HSE06-D3(BJ)//r2SCAN+rVV10 gives the etch step (*CH2)2(*O)SiF + HF(g) + NH3(g) → (*CH2)(*O)SiF2 + *CH3 + NH3(g) (HF breaking the Si-C back bond, with NH3 as the proton's relay; CH2 in place of two of the site's O neighbours) on α-cristobalite SiO2(101) with 4.9 single silanols per nm² (1.63 nm² cell) (remark: not checked against measurements; a proton is already shared or passed in the adsorbed state) a total adsorption energy of both molecules before reaction, negative if bound of -1.51 eV.